crystal  space group  case  method  remark  IP [eV]
tetragonal Nd4Ni3O8(101) surface  #139  terminated by NiO over O, from the bulk band edges  r2SCAN+U  4f levels left out  4.64
Al7BN8  Cm  (021) surface, ending in Al3BN4 over Al4N3, from the bulk band edges  r2SCAN  -  6.86